Computed values

When ordered Ge1.5Si1.5N4 (R-3m, no. 166) is calculated with rSCAN, the average electron effective mass is 0.34 mₑ. When In2AsSb (P-4m2) (on the lattice of In2PSb) is calculated with PET-OMAD-S (machine-learned potential), the arithmetic mean of the Voigt and Reuss shear moduli is 21.56 GPa, the polycrystalline Young's modulus (Hill) is 57.85 GPa, the elastic constant C11 is 96.83 GPa, the elastic constant C12 is 33.47 GPa, the elastic constant C13 is 52.04 GPa and the elastic constant C33 is 79.22 GPa. We ran PBE+SOC on MoSi2-type Al2Os ((001) biaxial strain, ε = +1.6%) and found that its theoretical lowest direct band-gap energy E_dir is 1.024 eV. We ran LDA on CoB (Pnma, no. 62) ([100] axis strained by -3.6%, remaining dimensions unchanged) and found that its total energy per atom referenced to zero strain is 15.79 meV/atom and its axial stress under uniaxial loading (tensile positive) is -19.80 GPa. We ran GGA-PBEsol on Sn3CuZr5 (P63/mcm, no. 193) and found that its electronic density of states near the Fermi level (within about 0.4 eV) is 0.751 states/eV per atom. We ran SevenNet-0 (machine-learned potential) on Ru3Pt2 (I4/mmm, no. 139) (remark: without LO-TO splitting) and found that its highest-frequency Γ mode without LO–TO splitting is 172 1/cm. We ran PBE0@PBE on Al2S3 (Cc, no. 9) and found that its theoretical Eg is 4.68 eV. Measurements on Al2S3 (P61) find a band gap of 4.1 eV. We ran PBE+D3(BJ) on Ti3SSe5 (P3m1) and found that its formation enthalpy is -1.17 eV per atom. When B1 MgSe is calculated with GGA-PBEsol, the average electronic part of the relative permittivity is 6.638, the directionally averaged long-wavelength refractive index is 2.576 and the optical anisotropy Δn (ne − no) is 0.000. Experimentally, it has an electronic permittivity of 5.95 (rock-salt) and a refractive index of 2.44 (rock salt, at 589 nm). We ran PBEsol+D3(BJ) on Ge7C (Amm2, no. 38) and found that its electronic density of states near the Fermi level (within about 0.2 eV) is 0.115 states/eV per atom. When AlTh2 (I4/mcm, no. 140) is calculated with SevenNet-0 (machine-learned potential), the bulk modulus B is 72 GPa. When GeSi2 (P3m1, no. 156) is calculated with BLYP, the theoretical Eg is 0.83 eV.